Computed values

Calculations on Tl3NbS4 (space group No. 217) with r²SCAN, averaged at 300 K yield an avg. mh* of 1.00 mₑ. Calculations on Ca3Al2As4 (space group No. 15) with r²SCAN+rVV10, averaged at 300 K yield an avg. mh* of 0.34 mₑ. Calculations on TlHS (space group No. 36) with r²SCAN, averaged at 300 K yield an avg. mh* of 0.49 mₑ. With r²SCAN+D4, averaged at 300 K, we obtain for ScSiTe3 (space group No. 148) an avg. mh* of 0.48 mₑ. With r²SCAN, averaged at 300 K, we obtain for ZnSb2O6 (space group No. 162) an avg. mh* of 3.35 mₑ. With a calculation of effective masses (r²SCAN on HSE06's structure, without spin-orbit coupling), we obtain for Na3SbSeS3 (space group No. 160) an avg. mh* of 1.47 mₑ, an electron effective mass for density of states calculations of 0.92 mₑ, a m*e along the lightest axis of 0.80 mₑ, an electron effective mass in the heaviest direction of 1.12 mₑ, a splitting between the lowest and next conduction bands at the conduction band minimum of 2.04 eV and a hole density-of-states effective mass of 2.29 mₑ. With r²SCAN+D4, averaged at 300 K, we obtain for 2H-LiNbS2 (space group P63/mmc) an avg. mh* of 0.57 mₑ. Calculations on RbTaO3 (space group No. 221) with r²SCAN, averaged at 300 K yield an avg. mh* of 2.099 mₑ. Calculations on GaAlSe3 (space group No. 9) with r²SCAN+rVV10, averaged at 300 K yield an avg. mh* of 1.18 mₑ. With a calculation of effective masses (r²SCAN on HSE06+D3's structure, without spin-orbit coupling), we obtain for AlGeSe (space group P-3m1) an avg. mh* of 0.39 mₑ, an electron effective mass for density of states calculations of 1.43 mₑ, a m*e along the lightest axis of 0.32 mₑ, an electron effective mass in the heaviest direction of 0.51 mₑ, a splitting between the lowest and next conduction bands at the conduction band minimum of 0.44 eV and a hole density-of-states effective mass of 1.55 mₑ. Calculations on TlBiMo2O8 (space group No. 23) with r²SCAN, averaged at 300 K yield an avg. mh* of 0.94 mₑ. Calculations on AlTaO4 (space group No. 109) with r²SCAN, averaged at 300 K yield an avg. mh* of 1.79 mₑ. Calculations on β-SrCN2 with r²SCAN+rVV10, averaged at 300 K yield an avg. mh* of 1.13 mₑ. Calculations on SrO (space group No. 194) with a calculation of effective masses (r²SCAN on HSE06's structure, without spin-orbit coupling) yield an avg. mh* of 1.13 mₑ, an electron effective mass for density of states calculations of 0.42 mₑ, a m*e along the lightest axis of 0.38 mₑ, an electron effective mass in the heaviest direction of 0.53 mₑ, a splitting between the lowest and next conduction bands at the conduction band minimum of 3.74 eV and a hole density-of-states effective mass of 2.25 mₑ. Experiment gives SrO (Fm-3m) an electron mass of 0.77 m_e (polaron, Hall mobility). With r²SCAN, averaged at 300 K, we obtain for LaCd2SbO6 (space group No. 86) an avg. mh* of 2.99 mₑ. Calculations on CsCrTe2 (space group R-3m) with r²SCAN, averaged at 300 K yield an avg. mh* of 0.90 mₑ. Calculations on BaS2 (space group C2/c) with r²SCAN, averaged at 300 K yield an avg. mh* of 2.05 mₑ. With r²SCAN, averaged at 300 K, we obtain for BaLa2S4 (space group No. 122) an avg. mh* of 1.20 mₑ. With r²SCAN+rVV10, averaged at 300 K, we obtain for LiBaAs (space group No. 187) an avg. mh* of 0.283 mₑ. With r²SCAN+rVV10, averaged at 300 K, we obtain for Rb2AgPdI5 (space group P4/mmm) an avg. mh* of 0.33 mₑ. With a calculation of effective masses (r²SCAN on HSE06's structure, without spin-orbit coupling), we obtain for InTe (space group No. 194) an avg. mh* of 0.392 mₑ, an electron effective mass for density of states calculations of 0.181 mₑ, a m*e along the lightest axis of 0.172 mₑ, an electron effective mass in the heaviest direction of 0.197 mₑ, a splitting between the lowest and next conduction bands at the conduction band minimum of 0.69 eV and a hole density-of-states effective mass of 0.715 mₑ. As measured, InTe (tetragonal, I4/mcm) has a hole mass of 0.26 m_e and an electron mass of 0.09 m_e. With r²SCAN+rVV10, averaged at 300 K, we obtain for NbOI2 (space group C2) an avg. mh* of 2.469 mₑ. Calculations on SrCaSi (space group No. 62) with r²SCAN+rVV10, averaged at 300 K yield an avg. mh* of 0.75 mₑ. With r²SCAN, averaged at 300 K, we obtain for Mg2In2S5 (space group P-3m1) an avg. mh* of 2.55 mₑ.